Simulation summary

With r2SCAN+rVV10 shifted to the HSE06 gap, we obtain for RbCu2ZrCl8 (space group P-1, triclinic) a 589 nm refractive index for polarization 22° off the c-axis of 1.71, a refractive index n at 38° from [010] (λ = 589 nm) of 1.75 and an index of refraction at 589 nm along a principal axis tilted 14° from a of 1.93.
With r²SCAN, we obtain for BaFe2AsN2 (space group P2_1/m, monoclinic) a n(Ba 5p) per atom summed over filled states of 6.0, an occupied Ba 5p band centre relative to EF of -13.34 eV, a n(Fe 3d) per atom summed over filled states of 6.5, an occupied Fe 3d band centre relative to EF of -3.27 eV, a n(As 4s) per atom summed over filled states of 1.7 and an occupied As 4s band centre relative to EF of -11.55 eV.
With r²SCAN, we obtain for Y2Pt3AgSn4 (space group P-4m2, tetragonal) a product of resistivity and electron mean free path along the least favourable axis of 16.0 ×10⁻¹⁶ Ω m².
With r2SCAN+rVV10, we obtain for Nb3SCl7 (space group P3m1, trigonal) an energy above the convex hull of 0.0 meV/atom, an E_coh of 4.62 eV atom⁻¹ and a theoretical density of 3.82 g cm⁻³.